At the r2SCAN meta-GGA level, the (11-22) hexagonal Laves phase MgIr2 surface shows a WF of 4.57 eV.
According to r2SCAN meta-GGA, sodium gadolinium iodide (Na3GdI6) [C2, No. 5] has a density of 4.14 g/cm³, an E_compound − E_competing phases of 4 meV per atom and a cohesive energy of 3.01 eV/atom.
At the DFT (PBEsol) level, the (10-13) surface plane of Sr-Ga-Sn compound SrGaSn [P6_3/mmc, No. 194] shows a surface energy γ of 0.68 J m-2.
At the DD-RSH-CAM with spin-orbit coupling level, scandium tungsten nitride (ScWN3) [R3c, No. 161] shows a theoretical difference between the lowest direct and fundamental band gaps (E_dir − E_g) in DD-RSH-CAM of 0.03 eV.
At the r2SCAN meta-GGA level, indium titanium nitride (InTi4N3) [P6_3/mmc, No. 194] shows a surface energy of the most stable facet and termination of 1.84 J m-2 and a work function Φ for the most stable facet and termination of 3.37 eV.
At the HSE06 hybrid DFT level, gallium tantalum fluoride (GaTaF6) [Fm-3m, No. 225] shows a theoretical smallest direct gap of 5.34 eV.
At the r²SCANh level, LiCr(CO3)2 [R-3, No. 148] shows a formation energy of -1.91 eV/atom.
According to r2SCAN meta-GGA, PtCd8Zn7Si16P32 [I-4] has a formation energy of -0.32 eV/atom.
At the r2SCAN meta-GGA level, sodium yttrium iridium oxide (NaYIrO4) [Pnma, No. 62] shows a theoretical bandgap of 0.18 eV.
According to r2SCAN meta-GGA, a dilute Sn solute in FeCo8 [I4/mmm] has a solution energy of Sn of 0.74 eV, a Sn dissolution enthalpy under solute-saturated conditions of 0.74 eV and a Sn solute misfit volume ΔV of 7.8 Å3.
At the r2SCAN meta-GGA level, hafnium titanium iron antimonide (Hf8Ti2FeSb5) [I422, No. 97] shows a formation energy of -0.54 eV/atom.
At the the study of a defect (r²SCAN, against HSE06's band edges) level, a Cu interstitial in Bi2O2(SO4) [C2/c, No. 15] shows a defect formation energy for a midgap Fermi level, minimized over the allowed atomic chemical potentials of 2.07 eV and a midgap interstitial formation energy E_form relative to the elemental phase of 2.07 eV.